Q: What does LAK give for TaWS4 (P-6m2)?
A: The density of states within about 0.2 eV of the Fermi energy is 0.364 states/eV per atom.

Task: estimate the GGA-PBE result for TiPt6Si6 (P6/mmm) (10 GPa).
Answer: volume 14.9 Å^3/atom

Q: What does GGA-PBEsol give for MnZn3 (P63/mmc) (+2% uniaxial strain parallel to [1-100])?
A: The density of states within about 0.2 eV of the Fermi energy is 0.427 states/eV per atom, the spin polarisation near the Fermi level is -19.70 %, the maximum local spin moment is 3.038 Bohr magnetons, the energy difference ΔE with respect to the unstrained lattice is 1.729 meV/atom and the uniaxial stress (tension positive) is 2.223 GPa.
Experiment gives unstrained MnZn3 (α) an ordered moment of 2.5 μB (for Mn, neutron diffraction).

Q: What does SevenNet-0 (machine-learned potential) give for HfZr3S8 (P-4m2)?
A: The shear modulus (VRH average) is 19.03 GPa, the isotropic Young's modulus in the Voigt–Reuss–Hill (VRH) scheme is 54.14 GPa, the elastic stiffness coefficient c11 is 156.3 GPa, the elastic stiffness coefficient c12 is 133.6 GPa, the elastic stiffness coefficient c13 is 79.83 GPa and the elastic stiffness coefficient c33 is 156.1 GPa.